Calculated properties

monoclinic Ca3Pb6BiSb2 (C2/m, no. 12)
functional: PET-OMat-S (machine-learned potential)
min. optical phonon freq. at Γ (imag. as negative): 31.90 cm-1

triclinic GaBrI2 (P-1, no. 2), at 4 gigapascals
functional: HSE06+D3
min. optical phonon freq. at Γ (imag. as negative): 36.43 cm-1

cubic Ti6Al2N (Fm-3m, no. 225)
functional: DFT-HSE06
min. optical phonon freq. at Γ (imag. as negative): -152.0 cm-1

V4GeTe8 (F-43m)
functional: DFT-r2SCAN
remark: doubtful
min. optical phonon freq. at Γ (imag. as negative): -461.3 cm-1

trigonal Co2Al3 (P-3m1, no. 164)
functional: DFT-PBEsol
min. optical phonon freq. at Γ (imag. as negative): 203.6 cm-1

trigonal In2ZrBr6 (P-3m1, no. 164)
functional: vdW-DF3-opt2
min. optical phonon freq. at Γ (imag. as negative): -32.33 cm-1

orthorhombic CdHg2Se2Te (Imm2, no. 44)
functional: DFT-r2SCAN
min. optical phonon freq. at Γ (imag. as negative): 19.65 cm-1

YNiB2 (Amm2), at 4 GPa
functional: HISS
min. optical phonon freq. at Γ (imag. as negative): 151.3 cm-1

Mg2Hg2SSe3 (P3m1)
functional: DFT-HSE06
min. optical phonon freq. at Γ (imag. as negative): 23.06 cm-1

NbW2MoB4 (Amm2)
functional: PET-MAD-S 1.6 (machine-learned potential)
min. optical phonon freq. at Γ (imag. as negative): 131.1 cm-1

orthorhombic TaNb5As2P4 (Imm2, no. 44), -3% (001) biaxial strain
functional: DFT-r2SCAN
min. optical phonon freq. at Γ (imag. as negative): 59.81 cm-1

cubic ZrAgIn (F-43m, no. 216)
functional: MACE-MPA-0 (machine-learned potential)
min. optical phonon freq. at Γ (imag. as negative): 134.8 cm-1

Hf6NiGe2 (P-62m)
functional: PET-OMat-S (machine-learned potential)
min. optical phonon freq. at Γ (imag. as negative): 93.60 cm-1

trigonal Mg2LaAs2 (P-3m1, no. 164)
functional: BLYP
min. optical phonon freq. at Γ (imag. as negative): 109.3 cm-1

Mn2CuGe (P4/mmm)
functional: DFT-r2SCAN
min. optical phonon freq. at Γ (imag. as negative): 153.8 cm-1

orthorhombic In2Ga3P2As3 (Imm2, no. 44), -1% (001) biaxial strain
functional: DFT-r2SCAN
min. optical phonon freq. at Γ (imag. as negative): 50.80 cm-1

trigonal Cd2ZnSe3 (P3m1, no. 156)
functional: Stillinger-Weber (force field)
min. optical phonon freq. at Γ (imag. as negative): 58.17 cm-1

Mg2Zn2HfSnO8 (C2/m)
functional: DFT-PBEsol
min. optical phonon freq. at Γ (imag. as negative): 77.79 cm-1

BiInO3 (Pna21), +2.4% biaxial strain in the (001) plane, other dimensions held
functional: DFT-r2SCAN
min. optical phonon freq. at Γ (imag. as negative): -60.19 cm-1
one-third of the trace of the high-frequency dielectric tensor: 5.423
polarization-averaged long-wavelength refractive index: 2.329

orthorhombic PtNO2F6 (Cmmm, no. 65), at 6 gigapascals
functional: r2SCAN+D3(BJ)
min. optical phonon freq. at Γ (imag. as negative): -54.76 cm-1

tetragonal CdMgS2 (P4/mmm, no. 123)
functional: SevenNet-l3i5 (machine-learned potential)
min. optical phonon freq. at Γ (imag. as negative): 69.50 cm-1

Sc2ZrN3 (Immm), -1% uniaxial strain along [010]
functional: DFT-r2SCAN
min. optical phonon freq. at Γ (imag. as negative): 212.1 cm-1

tetragonal NbNi2Cu (P4/mmm, no. 123), same cell size and shape as NbIr2Cu
functional: PET-OMat-S (machine-learned potential)
min. optical phonon freq. at Γ (imag. as negative): 72.13 cm-1

rhombohedral MgHg3ZnS5 (R3m, no. 160)
functional: MACE-MPA-0 (machine-learned potential)
min. optical phonon freq. at Γ (imag. as negative): 22.26 cm-1

orthorhombic GeAsSe (Pnna, no. 52), -1.5% (001) biaxial strain
functional: PET-MAD-S 1.6+D3(BJ) (machine-learned potential)
min. optical phonon freq. at Γ (imag. as negative): 22.33 cm-1

hexagonal Pt2B (P63/mmc, no. 194)
functional: PET-OMat-S (machine-learned potential)
min. optical phonon freq. at Γ (imag. as negative): 20.97 cm-1

Ga2PAs (P3m1), +3.38% shear strain between [11-20] and [1-100]
functional: MACE-MPA-0+D3(BJ) (machine-learned potential)
min. optical phonon freq. at Γ (imag. as negative): 39.88 cm-1

orthorhombic scandium digermanide (Cmcm, no. 63)
functional: HSE12s
min. optical phonon freq. at Γ (imag. as negative): 87.83 cm-1

hexagonal chromium disilicide
functional: DFT-PBEsol
min. optical phonon freq. at Γ (imag. as negative): 205.4 cm-1

CrB4 (Immm), +1.6% uniaxial strain along [100], other dimensions held
functional: MACE-MPA-0 (machine-learned potential)
min. optical phonon freq. at Γ (imag. as negative): 360.0 cm-1

rhombohedral MgCdSSe (R3m, no. 160), -1.5% (0001) biaxial strain
functional: DFT-r2SCAN
min. optical phonon freq. at Γ (imag. as negative): 50.98 cm-1
orientation-averaged phonon thermal conductivity at 300 K: 9.389 W m-1 K-1
lattice thermal conductivity perpendicular to the c axis at 300 K: 10.27 W m-1 K-1
lattice thermal conductivity κL along c at 300 K: 7.621 W m-1 K-1
mean phonon thermal conductivity κph at 300 K, excluding phonon-isotope scattering: 9.710 W m-1 K-1

tetragonal Mn2Ru4Al3In3 (I4/mmm, no. 139), same cell size and shape as Mn2Fe4Al3In3
functional: DFT-r2SCAN
min. optical phonon freq. at Γ (imag. as negative): 76.17 cm-1